Q: What does GGA-PBEsol give for Sn4 cluster adsorbed on the bare TiN(111) surface with Ti termination (lowest form found, unreacted with the surface) (remark: the same calculation in r2SCAN+rVV10 missed its lab check; includes a change of the slab's own moment; the slab's magnetism may be an artefact)?
A: The binding energy per atom against isolated adatoms (positive if bound) is 0.24 eV and the energy to split into adsorbed clusters of 2 and 2 atoms is 0.24 eV.

Q: What does r²SCAN+rVV10 give for Bi_2 cluster on the clean α-Al2O3(0001) surface (lowest form found, unreacted with the surface) (remark: this method missed its lab check; the flat form isn't level)?
A: The binding energy per atom against isolated adatoms (positive if bound) is 0.93 eV, the energy to detach one atom as an isolated adatom is 1.85 eV and the binding energy per atom against free atoms (positive if bound) is 1.82 eV.

Task: estimate the rev-vdW-DF2 result for a 3-atom Ir cluster on Si(100)-(2×1), with one F on each dimer atom (lowest form found, including any reaction with the surface) (remark: the same calculation in r2SCAN+rVV10 missed its lab check; an atom lies within the surface; may include a change of the surface itself; it reacts with the surface, and a lower structure may well be missing).
Answer: binding energy per atom against isolated adatoms (positive if bound) 1.07 eV